Simulation summary

C-type yttrium oxide, nearest-neighbor Zr$_\text{Y}$–O$_\text{i}$ pair, charge 0, spin 1/2, on the Y site with 6 O at a mean 2.28 Å, about C1 symmetry, nucleus: Y with 7 O at 2.24 to 2.48 Å, 2.3 Å from the atom with the most spin / DD-PBE0 on HSE06 geometries (remark: this charge is never the stable one; the isotropic part lacks core polarization) / isotropic ⁸⁹Y hyperfine coupling a 7.99 MHz / axial ⁸⁹Y hyperfine coupling b (A∥ = a + 2b) -0.68 MHz